Calculations on Al on Ga's site with added H near the interface of amorphous HfO2 on amorphous InGaZnO4 (6.4 Å into the amorphous InGaZnO4 from interface 1) with HISS (remark: one site in one model; shallow levels aren't counted) yield a stable charge state across the a-InGaZnO4 band gap of 1 e.

Calculations on W on Ga's site near the interface of amorphous Al2O3 on amorphous InGaZnO4 (2.4 Å into the amorphous InGaZnO4 from interface 1) with r²SCAN (remark: one site in one model; shallow levels aren't counted) yield a stable charge state across the a-InGaZnO4 band gap of 3 e.